First-principles data

Zr₂TiSSe₅ in Cm, two-dimensional structure, 1 layer
functional: PBE+D3(BJ)
electron affinity (EA): 5.32 eV

HfZr2CN2 in Fmm2
functional: PBE
a: 4.608 angstrom
unit cell dimension b: 4.609 angstrom
cell length c: 13.89 angstrom
mass per unit volume: 9.029 g cm⁻³
mean NN distance: 2.287 angstrom
average nearest-neighbor distance around Zr (CN = 6): 2.315 angstrom

Ag₂Li₄BiSb in P4/nmm, point defect Bi_Sb (q = 0), 32-atom cell, from the pure elements
functional: PBEsol
formation energy: 0.30 eV

Cs₂Au₂I₅Br in Fmm2
functional: SevenNet-l3i5 (machine-learned potential)
maximum phonon frequency at Γ (simulation cell): 187.2 cm-1
energy of mixing ΔE_mix (reference states: CsAuBr₃ and CsAuI₃, both in space group I4/mmm): -0.327 meV atom⁻¹